Formula & Case & Method & Remark & Result \\
\hline
m-ZrO$_{2}$ & substitutional Mo on the Zr site, net spin 2 μB at charge 0 and 3 μB at charge -1 & r2SCAN meta-GGA & the host also self-traps holes; such energies were too low in their lab check & classical (Franck-Condon) emission energy for radiative hole capture at charge -1 2.08 eV \\
gaseous Mo(O)Et⁺ & singlet, rearranged, cation of: ethyloxomolybdenum & ωB97X-D3(BJ) & a ground state's spin is unsure & net atomic charge of molybdenum in the Hirshfeld scheme 1.00 e; net atomic charge of oxygen in the Hirshfeld scheme -0.20 e \\